few-layer MoSe2 (N = 6, stacking order AbA BcB AbA BcB AbA BcB), sites labeled bottom to top, uppercase for anions and lowercase for cations; r2SCAN+rVV10 (remark: not checked against measurements); layer-projected weight of the valence band maximum (VBM) on layer 6 from the bottom: 3 %; vacuum-aligned CBM at fractional position 0.56 along Γ→K (top-side vacuum reference): -4.166 eV; fraction of the CBM probability density in layer 1 from the bottom: 6 %; fraction of the CBM probability density in layer 2 from the bottom: 15 %; fraction of the CBM probability density in layer 3 from the bottom: 30 %; fraction of the CBM probability density in layer 4 from the bottom: 24 %